{"compound": "Mo2SSe2Te", "space_group": "P3m1, No. 156", "system": "4% unlike-species pairs, P3m1 ordering", "method": "SCAN", "remark": "doubtful: it includes the strain energy of another functional's geometry", "energy difference ΔE with respect to the P3m1 arrangement having 31% dissimilar-atom pairs [meV per atom]": -1.920}